First-principles data

r2SCAN gives YTiRu2 (No. 123) a calculated bandgap of 0.00 eV.